Calculated properties

* polar o-ZrO₂ with 3.12% of the cations replaced by Be and 1.56% of the O sites left vacant as compensation, Zr₃₁BeO₆₃ SQS (one configuration), (001) film strained biaxially by -2%, collective polarization reversal, o-t-o path: r2SCAN+rVV10 volume per cation site at the transition state 33.07 Å³, theoretical energy gap (at the transition state) 4.34 eV
* polar orthorhombic (Pca21) ZrO2, clamped to the polar phase's (011) plane at -1% biaxial strain, in its own lowest orientation: r2SCAN+rVV10 cell volume normalized per cation site 33.52 Å³, mean in-plane stress (tensile positive) -3.8 GPa
* polar orthorhombic (Pca21) HfO2 with Sr on 3.12% of the cation sites and compensating vacancies on 1.56% of the O sites, (001) film at +2% biaxial strain, one quasi-random Hf31SrO63 cell, uniform polarization reversal through the tetragonal structure: r2SCAN+rVV10 (remark: the tetragonal structure is no minimum here, so the path may pass by others) volume per cation site at the transition state 34.50 Å³, theoretical energy gap (at the transition state) 4.60 eV
* BeO with 4.17% cation-site Zn doping in the layered-hexagonal (h-BN-type) phase, layers held planar, zero pressure, one Be₄₆Zn₂O₄₈ SQS: r2SCAN+rVV10 cell volume normalized per cation site 16.43 Å³, c/a lattice parameter ratio 1.904